Relaxed structures from a DFT study of these cases:
- interstitial Cl in WN (Pm-3m); Cl takes a site of N and pushes that atom out
- a neutral N vacancy in WN (Pm-3m)
- Cl trapped at a vacancy of N in WN (Pm-3m)
- a neutral W vacancy in WN (Pm-3m)
- Cl trapped at a vacancy of W in WN (Pm-3m)
- Cl migration by the interstitial mechanism in WN (Pm-3m); at rest Cl takes a site of N and pushes that atom out

They can include metastable forms, forms that only their symmetry keeps from distorting, and reference structures, such as a clean host or a free molecule. Many lattices were held, and may come from another functional. Learned potentials proposed many of the starting structures, and made any amorphous part.

A supercell (1 Cl, 48 N and 48 W atoms), relaxed in r2SCAN:
97
Lattice="8.2168 0 8.2168 0 8.2168 8.2168 -8.2168 0 8.2168" pbc="T T T"
N -0.003 0.005 2.056
N 2.041 0.026 4.112
N -0.106 2.056 4.098
W 1.789 2.057 4.156
W -2.064 0.005 6.154
W 2.046 0.009 6.182
N 4.103 0.022 6.187
W -0.022 2.059 6.186
N -0.008 4.115 6.17
W 2.048 4.104 6.182
W 3.921 2.055 6.407
N -4.12 2.057 8.115
N -6.164 0.004 8.214
N 6.159 0.009 8.217
W -2.032 2.057 8.19
N -0.001 2.056 8.216
W 2.027 2.057 8.25
N -2.045 4.117 8.211
N 2.047 4.117 8.231
N 0.003 6.175 8.22
W 2.061 6.169 8.236
N 4.104 2.058 8.312
W 6.186 2.057 8.392
W -4.061 2.058 10.011
W 0.035 2.055 10.241
W -6.163 0.013 10.266
N -4.102 0.026 10.253
W -2.034 0.011 10.262
W 4.105 2.058 10.3
W -6.165 4.1 10.266
N -4.103 4.087 10.253
W -2.031 4.101 10.263
N 0.015 4.115 10.264
W 2.064 4.138 10.281
N 4.112 4.12 10.283
W -4.121 6.149 10.276
W 0.012 6.17 10.275
W 4.096 6.178 10.276
W -2.061 8.204 10.266
W -1.804 2.056 12.133
N -2.033 0.022 12.321
Cl -4.1 2.059 12.333
N 0.097 2.058 12.321
W 2.084 2.056 12.318
N 4.102 2.057 12.32
W 6.114 2.056 12.35
N -6.176 4.087 12.329
N -2.032 4.09 12.322
N 2.063 4.122 12.328
N 6.155 4.12 12.319
N -4.108 6.138 12.325
W -2.049 6.149 12.322
W -6.159 6.151 12.309
N 0.004 6.169 12.326
W 2.058 6.179 12.309
N 4.109 6.193 12.325
N -2.062 8.209 12.319
W 4.129 2.055 14.339
N 0 0.009 14.374
N -2.029 2.056 14.406
W 0.167 2.057 14.403
N -4.113 4.091 14.405
N 0 4.104 14.374
W 2.047 4.129 14.373
N 4.101 4.119 14.37
W 6.149 4.109 14.371
W -2.057 4.263 14.378
W -4.114 6.146 14.382
W 0.004 6.149 14.386
W 4.102 6.185 14.382
W 6.16 8.067 14.378
W -6.172 8.2 14.373
N -4.115 8.21 14.37
N -0.009 8.215 14.387
N -0.005 2.057 16.428
W 2.008 2.057 16.435
N -2.058 4.104 16.434
N 2.053 4.109 16.431
W -2.051 6.15 16.435
N -4.107 6.169 16.437
N 0.003 6.156 16.436
N 4.11 6.16 16.437
W 6.166 6.18 16.435
N -2.045 8.213 16.427
N 2.048 8.213 16.448
W 2.061 6.161 16.452
W 0.002 2.055 18.446
W -2.059 4.126 18.483
N -0.003 4.108 18.49
W 0.011 6.162 18.491
N 0.015 8.214 18.481
W 2.067 8.192 18.498
N 4.112 8.209 18.499
W -2.049 6.18 20.538
N 0.004 6.161 20.543
N 2.063 8.208 20.544
W 0.004 6.179 22.603

A supercell (1 Cl, 48 N and 48 W atoms), relaxed in r2SCAN:
97
Lattice="8.2168 0 8.2168 0 8.2168 8.2168 -8.2168 0 8.2168" pbc="T T T"
N 2.062 0.009 4.106
W -2.051 2.049 4.127
N 0.005 2.055 4.105
W -2.037 0.006 6.174
N 0.012 -0.001 6.168
W 2.067 0.009 6.156
N 4.11 0.013 6.153
W -4.094 2.039 6.164
W -0.014 2.066 6.165
W 3.953 2.066 6.164
W -2.071 4.078 6.154
N -0.005 4.116 6.165
W -0.003 6.165 6.192
N -6.167 0 8.225
N -2.048 0.001 8.228
N 2.049 0.002 8.212
N 6.165 0.002 8.208
W -6.167 2.056 8.222
N -4.111 2.056 8.222
W -2.052 2.06 8.199
N 0.005 2.057 8.222
W 2.065 2.057 8.218
N 4.111 2.055 8.216
N -2.049 4.116 8.214
N 2.051 4.113 8.224
W -2.025 6.169 8.213
N 0 6.164 8.218
W 2.022 6.166 8.245
W 6.164 2.056 8.383
W 0.024 6.17 10.24
W -6.148 0.002 10.277
N -4.109 0.009 10.278
W -2.068 0.011 10.281
N -0.007 0.001 10.266
W -8.214 2.049 10.267
W 4.103 2.046 10.267
W -4.111 2.075 10.277
W 0 2.051 10.277
N -4.109 4.134 10.25
W -2.038 4.122 10.268
N 0.008 4.112 10.269
W 2.057 4.108 10.278
N 4.107 4.103 10.282
W 6.16 4.096 10.271
W 4.098 6.157 10.308
N 0.008 8.216 10.271
W -2.053 2.066 12.164
N -2.063 0.013 12.326
W 2.047 2.044 12.321
N 4.106 2.025 12.322
W -6.153 2.068 12.323
N -4.107 2.082 12.327
N -0.001 2.054 12.328
N -6.178 4.135 12.325
N -2.039 4.136 12.326
N 2.062 4.103 12.324
N 6.154 4.107 12.322
Cl -4.112 6.185 12.322
W -1.786 6.162 12.332
N 0.109 6.162 12.326
W 2.096 6.164 12.309
N 4.106 6.164 12.323
W 6.119 6.177 12.319
N -2.036 8.194 12.322
W 4.101 6.184 14.341
N -0.01 0.001 14.382
N -2.057 2.069 14.377
W 0.159 2.058 14.383
W -6.157 4.125 14.392
N -4.106 4.135 14.398
N 0.006 4.109 14.385
W 2.055 4.097 14.372
N 4.105 4.108 14.369
W -2.042 4.276 14.392
W 0.02 6.156 14.412
W 6.158 8.068 14.374
N -4.111 8.195 14.403
W -4.103 6.165 14.641
N 4.104 6.163 16.326
N -0.001 2.053 16.432
N -2.047 4.109 16.438
N 2.049 4.111 16.429
N 0.001 6.165 16.434
W 2.024 6.164 16.438
N -4.109 6.16 16.54
W -2.022 6.16 16.451
W 4.096 6.16 18.225
N -0.006 4.111 18.487
W 2.038 4.132 18.477
W 0 6.17 18.457
W 2.048 8.195 18.476
N 4.107 8.196 18.468
W 6.169 8.205 18.468
N -0.111 6.162 20.537
W 1.784 6.163 20.526
N 2.035 8.194 20.541
W 2.027 8.204 22.608

A supercell (1 Cl, 48 N and 48 W atoms), relaxed in r2SCAN:
97
Lattice="8.2168 0 8.2168 0 8.2168 8.2168 -8.2168 0 8.2168" pbc="T T T"
N -2.046 0.011 4.097
N -0.024 2.074 4.113
W 1.996 2.114 4.146
N 4.087 0.022 6.15
N -4.118 0.01 6.169
W -2.049 -0.001 6.165
W -0.007 2.068 6.168
N -0.012 4.121 6.167
W 2.04 4.116 6.168
N 2.042 0.001 8.241
N 6.156 0.004 8.205
W 6.16 2.049 8.213
N -4.103 2.073 8.196
W -2.046 2.069 8.21
N 0.002 2.071 8.219
W 2.056 2.053 8.207
N 4.108 2.067 8.242
N -2.047 4.121 8.203
N 2.038 4.107 8.219
N -0.012 6.156 8.203
W 2.041 6.155 8.21
W -4.066 2.112 10.216
W 1.996 8.176 10.216
N 0.023 0.003 10.259
W 2.059 0 10.278
W 6.162 -0.001 10.267
W 4.109 2.049 10.278
W -0.005 2.055 10.274
N -4.104 4.132 10.252
W -2.048 4.115 10.255
N 0.003 4.107 10.254
W 2.056 4.114 10.274
N 4.106 4.086 10.259
W 6.157 4.111 10.278
W -0.006 6.156 10.255
N -0.023 8.213 10.251
Cl -4.651 0.543 11.794
N -2.066 0.024 12.302
W 2.062 2.047 12.325
W -2.024 2.11 12.334
N 0.026 2.068 12.325
N 4.111 2.057 12.327
W 6.159 2.055 12.325
N -6.181 4.133 12.33
N -2 4.149 12.326
N 2.041 4.083 12.326
N 6.157 4.12 12.321
N -0.04 6.109 12.326
W 2 6.133 12.333
N -4.119 6.155 12.313
W -2.052 6.161 12.329
N 4.085 6.175 12.302
N -3.98 2.47 12.448
N 1.639 8.089 12.448
W -2.067 0.018 14.364
N -0.009 0.004 14.371
W 2.055 -0.001 14.376
W -0.003 2.048 14.377
W -4.1 2.107 14.409
W 4.11 2.055 14.376
N -4.105 4.147 14.43
W -2.035 4.127 14.397
N 0.008 4.101 14.392
W 2.059 4.112 14.378
N 4.105 4.118 14.371
W 6.152 4.122 14.367
W -0.018 6.145 14.397
W -4.107 6.157 14.382
W 4.091 6.175 14.364
N -0.038 8.214 14.43
W 2.003 8.209 14.409
N 0 2.053 16.435
W 2.048 2.061 16.439
N -2.041 4.102 16.441
N 2.056 4.109 16.435
N -4.105 6.114 16.395
W -2.038 6.146 16.416
N 0.007 6.15 16.441
W 2.06 6.166 16.43
N 4.105 6.17 16.422
W 6.15 6.175 16.42
N -6.181 8.212 16.413
N -2.005 8.214 16.395
N -3.986 8.095 18.082
W -4.1 6.138 18.435
W -2.027 8.209 18.436
W 0.005 2.067 18.479
N 0 4.109 18.487
W 2.044 4.104 18.479
W -0.002 6.168 18.495
W 4.11 6.165 18.484
N 4.11 8.216 18.486
W -2.069 6.178 20.526
N -0.011 6.169 20.538
W 2.054 6.167 20.542
N 2.052 8.215 20.544
W -0.013 6.174 22.584

A supercell (1 Cl, 48 N and 48 W atoms), relaxed in r2SCAN:
97
Lattice="8.2168 0 8.2168 0 8.2168 8.2168 -8.2168 0 8.2168" pbc="T T T"
W 0.009 2.028 2.054
N -2.044 0.007 4.105
N -0.014 2.05 4.115
W -2.049 2.053 4.112
W 1.972 2.108 4.128
W -0.01 6.133 6.147
N -4.11 0.007 6.169
N 4.1 0.029 6.204
W -4.104 2.019 6.167
W -0.002 2.101 6.172
N -0.007 4.115 6.164
W 4.103 2.075 6.352
N 2.043 0 8.226
N 6.168 0.005 8.219
N -4.1 2.05 8.204
W -2.038 2.066 8.216
N 0.003 2.058 8.217
W 2.039 2.054 8.212
N -2.05 4.115 8.208
N 2.042 4.101 8.222
W 2.037 6.142 8.204
N -0.01 6.155 8.204
N 4.115 2.069 8.295
W -4.091 2.129 10.187
W 4.106 6.125 10.238
N -0.027 8.211 10.243
W 2.011 8.155 10.182
N 0.008 0 10.26
W -0.004 2.018 10.257
W 4.114 2.083 10.313
N -4.104 4.127 10.252
W -2.012 4.107 10.257
N 0.007 4.1 10.256
W 2.03 4.114 10.285
N 4.111 4.089 10.271
W -4.105 6.128 10.263
W -0.012 6.177 10.254
Cl -4.367 0.827 12.066
N -2.015 0.031 12.313
W 2.1 2.049 12.328
W -1.862 2.111 12.325
N 0.083 2.068 12.329
N 4.131 2.053 12.347
N -6.179 4.13 12.329
N -2.014 4.127 12.326
N 2.055 4.09 12.329
N 6.163 4.12 12.328
N -0.031 6.124 12.318
N -4.113 6.153 12.32
W -2.057 6.162 12.326
W 2.016 6.163 12.32
N 4.102 6.201 12.318
N 1.799 8.109 12.32
N -3.947 2.422 12.486
W -2.001 0.016 14.392
N 0.006 0.005 14.378
W 0.005 2.093 14.408
W -6.139 4.106 14.387
N -4.105 4.127 14.416
W -2.066 4.112 14.404
N 0.011 4.104 14.393
W 2.105 4.116 14.371
N 4.112 4.12 14.379
W 6.121 4.118 14.371
W -0.007 6.118 14.379
W -4.108 6.194 14.375
W 4.103 6.223 14.371
W -2.019 8.211 14.381
N -0.019 8.214 14.399
W 1.974 8.209 14.401
W -2.02 2.055 16.44
N 0.012 2.057 16.443
W 2.055 2.068 16.443
N -2.041 4.104 16.445
N 2.056 4.109 16.434
N -4.112 6.125 16.404
W -2.052 6.151 16.424
N 0 6.155 16.432
W 2.053 6.162 16.431
N 4.104 6.169 16.426
W 6.149 6.168 16.421
N -6.192 8.211 16.4
N -2.032 8.213 16.412
N -4.111 8.101 18.233
W -2.07 8.21 18.431
W -2.025 4.116 18.507
N 0 4.107 18.488
W 2.016 4.109 18.485
W 0.002 6.197 18.484
W 2.093 8.209 18.49
N 4.107 8.215 18.488
W 6.125 8.213 18.492
W -2.063 6.187 20.534
N -0.006 6.168 20.535
W 2.048 6.164 20.541
N 2.056 8.216 20.536
W 2.025 8.211 22.586

A supercell (1 Cl, 48 N and 48 W atoms), relaxed in r2SCAN:
97
Lattice="8.2168 0 8.2168 0 8.2168 8.2168 -8.2168 0 8.2168" pbc="T T T"
N -0.012 0.005 2.047
W 2.012 0.018 2.038
N -2.06 0.001 4.108
N 2.066 0.032 4.105
W 1.788 2.038 4.106
N -0.11 2.065 4.109
N -0.011 0.003 6.17
W 2.1 0.025 6.18
N 4.078 0.025 6.233
W -0.01 2.004 6.192
W -2.022 4.128 6.157
N -0.01 4.102 6.177
W 1.999 4.104 6.174
W 4.099 2.088 6.43
N -4.113 2.07 8.106
N -6.17 0.001 8.21
N -2.052 0.003 8.225
N 2.049 0.003 8.222
N 6.165 0.004 8.206
W -2.026 2.051 8.215
N -0.004 2.067 8.217
W 2.018 2.056 8.227
N -2.048 4.111 8.207
N 2.044 4.109 8.226
N 0.001 6.157 8.224
N 4.104 2.062 8.328
W -4.127 2.013 10.005
N -4.147 0.021 10.185
N 0.029 0.004 10.21
W 0.019 2.108 10.248
N -4.109 4.103 10.22
W -2.02 0.011 10.281
W 4.11 2.01 10.315
W -6.136 4.105 10.255
W -2.085 4.105 10.252
N 0.007 4.117 10.26
W 2.098 4.123 10.277
N 4.106 4.115 10.272
W 6.113 4.126 10.273
W 0.001 6.133 10.274
W -2.022 8.208 10.272
N -2.736 0.142 12.303
W -1.816 2.037 12.331
N 0.123 2.12 12.328
W 2.078 2.062 12.325
N 4.107 2.063 12.325
W 6.116 2.061 12.326
Cl -4.127 2.413 12.32
N -6.206 4.091 12.325
N -2.005 4.095 12.324
N 2.061 4.123 12.325
N 6.167 4.133 12.323
N -4.105 6.126 12.325
N 4.081 6.143 12.322
W -2.047 6.15 12.323
N 0.001 6.169 12.325
W 2.065 6.17 12.326
W 4.11 2.098 14.335
W -2.085 0.02 14.363
N 0.038 0.001 14.444
W 0.025 2.019 14.407
N -4.108 4.1 14.439
W -2.001 4.107 14.39
N 0.009 4.116 14.392
W 2.017 4.13 14.373
N 4.107 4.114 14.376
W -4.109 6.112 14.375
W 4.098 6.125 14.383
W -8.193 6.19 14.397
W 0 6.21 14.376
W -6.127 8.207 14.376
N -4.106 8.213 14.376
W -2.107 8.209 14.377
W -2.025 2.053 16.435
N -0.002 2.068 16.435
W 2.02 2.056 16.425
N -2.045 4.112 16.44
N 2.046 4.112 16.425
W -6.158 6.161 16.432
N -4.109 6.157 16.429
W -2.057 6.169 16.439
N 0.001 6.159 16.427
W 2.058 6.167 16.433
N 4.108 6.16 16.435
W 6.16 6.17 16.429
W -0.008 2.096 18.458
N -0.009 4.104 18.471
W 0.016 6.116 18.474
W -4.123 6.208 18.475
W 4.11 6.204 18.492
W 1.998 8.206 18.491
N 4.11 8.215 18.495
N 0.029 6.09 20.544
W 2.035 6.148 20.541
W -2.058 6.181 20.545
N 2.047 8.211 20.543
N -1.355 8.168 20.557

A supercell (1 Cl, 48 N and 48 W atoms), relaxed in r2SCAN:
97
Lattice="8.2168 0 8.2168 0 8.2168 8.2168 -8.2168 0 8.2168" pbc="T T T"
N -0.048 0.001 1.923
W 2.075 0.001 2.088
N -2.053 0.001 4.107
Cl 0.813 0.001 4.107
N 3.028 0.001 4.107
W 2.079 2.011 4.107
N -0.047 2.187 4.107
W 2.078 0.001 6.126
W -6.165 0.001 6.168
N -4.116 0.001 6.164
W -2.049 0.001 6.173
N 4.141 0.001 6.228
W 6.142 0.001 6.161
W -0.023 2.1 6.209
N -0.002 4.124 6.176
N -0.049 0.001 6.292
N -6.15 0.001 8.229
N -2.062 0.001 8.221
N 2.067 0.001 8.203
N 6.154 0.001 8.21
W -6.158 2.054 8.216
N -4.11 2.066 8.208
W -2.061 2.056 8.217
N -0.002 2.073 8.232
W 2.059 2.054 8.215
N 4.107 2.066 8.223
W 6.155 2.056 8.214
N -2.061 4.109 8.216
N 2.057 4.109 8.216
N -0.002 6.145 8.2
N -4.075 0.001 10.203
W -0.023 6.114 10.223
W -2.07 0.001 10.27
N 0.003 0.001 10.265
W 2.047 0.001 10.264
N 4.101 0.001 10.268
W 6.173 0.001 10.258
W 0.001 2.049 10.279
W 4.109 2.043 10.28
W -4.093 2.071 10.251
W -6.155 4.109 10.275
N -4.11 4.116 10.261
W -2.064 4.108 10.27
N -0.002 4.094 10.255
W 2.061 4.109 10.275
N 4.107 4.102 10.261
W 6.153 4.11 10.27
N -2.056 0.001 12.324
N 2.056 0.001 12.324
N -4.075 2.125 12.324
W -2.074 2.052 12.324
N 0.003 2.063 12.324
W 2.05 2.058 12.324
N 4.101 2.059 12.324
W 6.171 2.065 12.324
N -6.149 4.095 12.324
N -2.063 4.104 12.324
N 2.067 4.123 12.324
N 6.154 4.114 12.324
N -0.047 6.031 12.324
N 4.142 6.093 12.324
N -4.115 6.159 12.324
W -2.046 6.153 12.324
W 2.079 6.207 12.324
W 6.143 6.166 12.324
N 0.003 0.001 14.383
W 0.001 2.045 14.369
W 4.109 2.047 14.368
W -4.094 2.076 14.397
W -6.16 4.109 14.373
N -4.11 4.116 14.387
W -2.06 4.107 14.378
N -0.002 4.094 14.393
W 2.057 4.109 14.373
N 4.106 4.102 14.387
W 6.157 4.111 14.378
W -0.023 6.118 14.426
W 4.123 6.143 14.397
W -4.108 6.171 14.368
N -0.002 2.073 16.417
N -2.061 4.109 16.432
N 2.057 4.109 16.432
N -0.002 6.145 16.448
W -6.158 6.164 16.433
N -4.11 6.152 16.425
W -2.062 6.162 16.434
W 2.059 6.164 16.432
N 4.107 6.152 16.44
W 6.155 6.162 16.431
W -0.023 2.104 18.44
N -0.002 4.125 18.472
W -4.094 6.147 18.467
W 0.001 6.169 18.496
W 4.109 6.175 18.497
N 0.003 6.155 20.541
W 2.05 6.16 20.541
W 0.001 6.173 22.586

A supercell (1 Cl, 48 N and 48 W atoms), relaxed in r2SCAN:
97
Lattice="8.2168 0 8.2168 0 8.2168 8.2168 -8.2168 0 8.2168" pbc="T T T"
W -2.018 0.02 2.042
W -0.02 2.019 2.042
N -2.034 0.02 4.112
N -0.02 2.034 4.112
W 2.007 1.984 4.125
W -2.062 2.063 4.125
N 4.115 0.019 6.122
W -6.163 0.005 6.174
N -4.108 0.015 6.173
W -2.061 0.01 6.175
N -0.007 0.007 6.159
W -0.009 2.06 6.175
N -0.014 4.108 6.174
W 2.044 4.101 6.151
W -0.005 6.165 6.174
N -2.051 0.006 8.215
N 2.042 0.002 8.204
N 6.206 0.031 8.207
W 2.074 2.048 8.204
N 4.103 2.048 8.212
N -4.125 2.081 8.247
N -0.006 2.051 8.215
N -2.081 4.125 8.247
N 2.057 4.098 8.209
N 0.024 6.172 8.211
W -2.065 2.066 8.252
W 0.003 2.018 10.247
W 0.005 6.182 10.243
W 2.051 0.003 10.261
N 4.125 0.075 10.284
W -4.125 1.845 10.264
W 4.108 2.065 10.264
W -1.845 4.126 10.264
N 0.077 4.102 10.271
W 2.092 4.111 10.257
N 4.118 4.099 10.269
W 6.152 4.109 10.264
W 4.106 6.126 10.257
N 0.011 8.206 10.287
Cl -4.045 4.045 11.177
N 2.05 0.008 12.32
N -4.107 1.911 12.341
W -2.001 2.001 12.332
N 0.022 2.029 12.307
W 2.067 2.058 12.334
N 4.11 2.057 12.333
N -1.911 4.107 12.341
N 2.046 4.1 12.3
N 6.16 4.107 12.333
W 2.077 6.14 12.336
W -1.983 6.209 12.342
N 0.03 6.184 12.312
N 4.117 6.171 12.3
W 6.159 6.15 12.334
N 2.033 8.187 12.312
N -6.273 4.094 12.358
N -4.093 6.273 12.357
W -4.097 2.044 14.349
N -4.111 4.112 14.325
W -2.043 4.097 14.35
N -0.019 4.102 14.339
W -2.044 0.012 14.365
W -0.011 2.043 14.365
W 4.1 2.068 14.387
W 2.03 4.098 14.373
N 4.1 4.117 14.412
W 6.151 4.117 14.387
W -4.1 6.172 14.368
W 0.002 6.174 14.375
W 4.119 6.186 14.373
W 2.044 8.215 14.375
N 1.747 3.996 16.312
N 4.221 6.471 16.312
N -0.031 2.012 16.424
W -2.059 2.059 16.411
W 2.029 2.061 16.444
N -2.048 4.114 16.428
W -6.144 6.144 16.416
W -2.048 6.143 16.42
N -4.097 6.16 16.426
N -0.001 6.175 16.421
W 2.057 6.16 16.439
W 6.156 6.189 16.444
N -6.172 8.193 16.427
N 3.188 5.029 17.505
N -0.074 4.092 18.5
W 1.886 4.067 18.549
W -0.003 6.165 18.478
W 4.149 6.331 18.549
N -4.101 8.14 18.488
W -6.182 8.212 18.46
W -2.016 8.214 18.464
N 0.014 8.203 18.49
N -0.008 6.167 20.537
N -2.029 8.195 20.524
W 2.018 6.2 20.567
N 0.006 8.211 22.584

A supercell (1 Cl, 47 N and 48 W atoms), relaxed in r2SCAN:
96
Lattice="8.2168 0 8.2168 0 8.2168 8.2168 -8.2168 0 8.2168" pbc="T T T"
Cl 0 0 2.061
N -2.073 0 4.09
N 2.074 0 4.09
N 0 2.073 4.09
N 0 0 6.14
W -6.16 0 6.178
N -4.108 0 6.166
W -2.056 0 6.155
W 2.057 0 6.155
N 4.109 0 6.167
W 6.161 0 6.178
W -4.108 2.057 6.167
W 0 2.056 6.155
W 4.109 2.056 6.167
W -2.057 4.108 6.167
N 0 4.108 6.167
W 2.057 4.108 6.167
W 0 6.16 6.178
N -6.143 0 8.243
N -2.045 0 8.213
N 2.045 0 8.213
N 6.144 0 8.244
W -2.046 2.046 8.207
N 0 2.045 8.213
W 2.046 2.046 8.207
W -6.151 2.065 8.228
N -4.101 2.058 8.222
N 4.102 2.058 8.222
W 6.152 2.065 8.228
N -2.058 4.101 8.222
N 2.058 4.101 8.222
N 0 6.144 8.243
W -2.065 6.151 8.228
W 2.065 6.152 8.228
W -5.897 0 10.275
N -4.002 0 10.274
W -2.017 0 10.275
N 0 0 10.275
W 2.017 0 10.275
N 4.002 0 10.275
W 5.897 -0.001 10.275
W 0 2.017 10.275
W -4.096 2.088 10.275
W 4.096 2.088 10.275
N 0 4.002 10.276
W -6.129 4.12 10.275
N -4.108 4.108 10.275
W -2.087 4.096 10.275
W 2.088 4.096 10.275
N 4.109 4.108 10.275
W 6.129 4.12 10.275
W 0 5.897 10.275
W -4.12 6.128 10.275
W 4.121 6.128 10.275
N -2.044 0 12.337
N 2.045 0 12.337
W -2.046 2.046 12.343
N 0 2.045 12.337
W 2.046 2.046 12.343
W -6.151 2.065 12.322
N -4.101 2.058 12.328
N 4.102 2.058 12.328
W 6.152 2.065 12.322
N -6.159 4.115 12.328
N -2.058 4.101 12.328
N 2.058 4.101 12.328
N 6.159 4.115 12.328
N 0 6.143 12.307
W -6.17 6.17 12.343
N -4.115 6.159 12.328
W -2.065 6.151 12.322
W 2.065 6.152 12.322
N 4.115 6.158 12.328
W 6.171 6.17 12.343
N 0 0 14.41
W 0 2.056 14.395
N -4.108 4.108 14.383
W -2.057 4.108 14.383
N 0 4.108 14.384
W 2.057 4.108 14.384
N 4.109 4.108 14.383
W -4.108 6.16 14.384
W 0 6.16 14.372
W 4.109 6.16 14.384
N -2.058 4.115 16.438
N 2.058 4.115 16.439
N -4.101 6.159 16.438
W -2.046 6.17 16.424
N 0 6.172 16.43
W 2.046 6.171 16.424
N 4.102 6.159 16.438
N 0 2.073 16.46
W 0 2.319 18.492
N 0 4.214 18.493
W 0 6.2 18.492
N 0 6.171 20.554

A supercell (1 Cl, 48 N and 47 W atoms), relaxed in r2SCAN:
96
Lattice="8.2168 0 8.2168 0 8.2168 8.2168 -8.2168 0 8.2168" pbc="T T T"
N -0.169 0.053 2.055
W -0.053 2.001 2.055
N -2.089 0 4.116
W -2.057 2.049 4.118
N -0.005 2.037 4.112
W 2.053 2.004 4.164
N 2.052 0.05 4.278
W -2.056 0.009 6.163
W -4.103 2.043 6.16
W -0.009 2.042 6.167
W 4.114 2.043 6.166
W -2.055 4.106 6.163
N -0.002 4.107 6.164
W 0.007 6.156 6.167
N -6.164 0.051 8.048
N -2.022 0 8.21
N 6.127 0 8.209
N -4.106 2.037 8.214
W -2.055 2.049 8.208
W 6.16 2.05 8.208
N 0 2.072 8.219
W 2.053 2.096 8.226
N 4.105 2.072 8.219
N -2.055 4.109 8.217
N 2.053 4.136 8.215
W -2.051 6.161 8.225
N -0.004 6.199 8.214
N 2.053 0.011 8.261
N 0.041 0.011 10.271
N 4.065 0.011 10.271
N -3.942 0.054 10.271
W -4.058 2.001 10.271
W 0.007 2.102 10.271
W 4.098 2.101 10.271
W -6.164 4.028 10.271
N -4.114 4.101 10.271
W -2.072 4.094 10.271
N -0.002 4.138 10.271
W 2.053 4.101 10.271
N 4.108 4.138 10.271
W 6.177 4.094 10.271
W -0.112 6.258 10.272
Cl 2.053 7.304 10.272
N -2.022 0 12.333
N 2.053 0.01 12.282
N -4.107 2.037 12.328
W -2.054 2.05 12.335
N 0 2.072 12.323
W 2.053 2.096 12.317
N 4.105 2.072 12.323
N -6.164 4.101 12.323
N -2.055 4.109 12.326
N 2.052 4.136 12.328
N 6.16 4.109 12.326
W -6.164 6.145 12.311
N -4.111 6.141 12.325
W -2.051 6.161 12.317
N -0.004 6.194 12.329
N 4.11 6.197 12.329
W 6.157 6.161 12.317
W 2.052 6.25 12.442
N -4.102 8.214 14.346
W -2.056 0.008 14.38
W -0.009 2.043 14.377
W -6.164 4.1 14.361
N -4.109 4.107 14.381
W -2.055 4.106 14.38
N -0.002 4.107 14.378
W 2.052 4.1 14.398
N 4.108 4.107 14.378
W -4.119 6.156 14.384
W 0.007 6.156 14.376
W 4.098 6.156 14.376
N -0.009 8.214 14.413
N 4.115 8.214 14.414
W 2.053 8.204 14.47
W -6.164 6.251 16.319
N -0.005 2.037 16.431
W 2.053 2.005 16.379
N -2.057 4.109 16.434
N 2.053 4.102 16.436
N -0.001 6.141 16.435
W 2.053 6.146 16.449
N 4.106 6.141 16.435
N -4.107 6.196 16.431
W -2.06 6.161 16.443
N 0.002 4.101 18.488
W 0.015 6.146 18.488
W 4.09 6.146 18.488
W -3.999 6.259 18.488
W -1.964 8.2 18.488
W 2.052 8.214 18.488
W 6.07 8.2 18.488
N -0.001 6.141 20.541
W 2.053 8.204 22.507
N -0.01 8.214 22.562

A supercell (1 Cl, 48 N and 47 W atoms), relaxed in r2SCAN:
96
Lattice="8.2168 0 8.2168 0 8.2168 8.2168 -8.2168 0 8.2168" pbc="T T T"
N -2.038 0.002 4.088
N 0.002 2.082 4.106
W 2.063 1.923 4.215
N -4.093 -0.001 6.129
W 2.031 4.113 6.148
N 4.124 -0.001 6.197
W -0.002 2.022 6.161
W -2.022 4.125 6.165
N 0.001 4.106 6.166
W -6.155 1.922 8.111
N -2.041 -0.001 8.207
N 6.179 0.002 8.237
N -4.112 2.041 8.216
W -2.069 2.041 8.216
N -0.006 2.053 8.214
W 2.05 2.073 8.228
N 4.114 2.068 8.22
N -2.071 4.094 8.216
N 2.052 4.108 8.217
N 0.004 6.135 8.233
W -2.047 6.154 8.218
W -2.015 0.002 10.271
W 2.034 0.018 10.271
N 4.096 0 10.271
W 6.065 0.018 10.271
W -4.032 1.913 10.271
W 0.012 2.024 10.271
W 4.102 2.053 10.271
N -6.176 2.163 10.271
N -0.019 4.001 10.271
N -4.123 4.098 10.271
W -2.154 4.085 10.271
W 2.11 4.142 10.271
N 4.096 4.129 10.271
W 6.077 4.151 10.271
W -0.07 5.887 10.271
W -4.104 6.159 10.271
Cl 0.282 8.182 10.273
N -4.111 2.041 12.326
W -2.069 2.04 12.326
N -0.005 2.052 12.328
W 2.05 2.073 12.315
N 4.114 2.068 12.323
W 6.178 2.071 12.308
N -6.172 4.102 12.325
N -2.071 4.094 12.326
N 2.053 4.109 12.326
N 6.149 4.12 12.327
W -6.169 6.137 12.325
N 0.004 6.134 12.309
N -4.104 6.161 12.323
W -2.047 6.153 12.324
N 4.106 6.181 12.328
W 6.148 6.178 12.343
W 2.062 6.208 12.37
N 2.048 8.197 12.374
W -6.113 8.216 14.331
W -0.002 2.022 14.381
W -4.121 2.081 14.377
W 4.096 2.081 14.383
N -4.107 4.105 14.378
W -2.022 4.125 14.377
N 0.001 4.106 14.377
W 2.031 4.113 14.394
N 4.11 4.105 14.381
W -4.104 6.136 14.379
W 4.113 6.136 14.38
W -0.016 6.193 14.379
W -2.068 8.205 14.361
N -0.001 8.213 14.384
W 2.103 8.216 14.428
W 6.149 8.205 14.398
N 0.001 2.081 16.436
N -2.068 4.12 16.433
N 2.045 4.102 16.433
W 2.048 6.137 16.434
W -6.155 6.207 16.389
N -4.111 6.181 16.431
W -2.068 6.178 16.415
N -0.006 6.165 16.429
N 4.113 6.16 16.436
N -6.17 8.197 16.386
W -2.04 2.071 16.451
N 2.05 8.214 16.455
W -0.109 2.257 18.488
N -0.027 4.174 18.49
W 2.102 4.242 18.488
W -0.006 6.158 18.488
W -4.099 6.276 18.488
N -4.093 8.207 18.488
N 0.009 8.202 18.488
N -0.006 6.165 20.547
N 2.05 8.214 20.521
N -2.041 8.216 20.552
W -0.016 6.193 22.597
N -0.001 8.213 22.592
